* orthorhombic AlO4V (Cmcm, orthorhombic): PBEsol+U theoretical energy gap 3.17 eV
* rhombohedral CGe3Si6 (R3m, rhombohedral): DFT (r2SCAN) lowest q = 0 optical phonon frequency ν_opt (minus sign if imaginary) 66.62 cm⁻¹